Simulation summary

* wurtzite AlN in P63mc, Sc on Al's site next to Zr on Al's site, charge +1: r²SCAN (remark: such values missed their lab check, which had only other elements) Al 2p EB(defective) − EB(pristine) in the initial-state picture for an atom 2.7 Å from the defect centre 0.45 eV, Al 2p EB(defective) − EB(pristine) in the initial-state picture for an atom 2.8 Å from the defect centre 0.46 eV, Al 2p EB(defective) − EB(pristine) in the initial-state picture for an atom 3.7 Å from the defect centre 0.61 eV, Al 2p EB(defective) − EB(pristine) in the initial-state picture for an atom 4.1 Å from the defect centre 0.24 eV, initial-state Al 2p core-level binding-energy shift relative to the perfect crystal, averaged over 2 atoms 4.4 Å from the defect center 0.34 eV, Al 2p EB(defective) − EB(pristine) in the initial-state picture for an atom 6.1 Å from the defect centre 0.57 eV